First-principles data

At the GGA-PBEsol level, TiTaWMo (space group Pmmm, no. 47) shows a bulk modulus B0 of 223 GPa.